Calculations on monoclinic Li4AlSbO6 (C2) with r²SCAN yield a magnetic moment of 0.00 Bohr magnetons per atom.